Simulation summary

A neutral In vacancy (site 2 of 2) in In4Ga3Sb7 (I-4m2) (28-atom cell) was studied in r2SCAN, where its mean outward shift of the defect site's first shell of neighbours equals -0.377 Å and its largest shift of a host atom equals 0.403 Å.
The neutral ruthenium vacancy in tetragonal RuAsO4 (I41md) (24-atom simulation cell) was studied in r2SCAN, where its mean outward shift of the defect site's first shell of neighbours equals 0.061 Å and its largest shift of a host atom equals 0.114 Å.
A neutral Mg vacancy (site 1 of 2) in Mg2HfZrRh4 (P4/mmm) (32-atom cell) was studied in r2SCAN, where its mean outward shift of the defect site's first shell of neighbours equals -0.002 Å and its largest shift of a host atom equals 0.055 Å.
The neutral cobalt vacancy in tetragonal ZrRuCo2B (P4/mmm) (30-atom simulation cell) was studied in r2SCAN, where its mean outward shift of the defect site's first shell of neighbours equals -0.415 Å and its largest shift of a host atom equals 0.415 Å.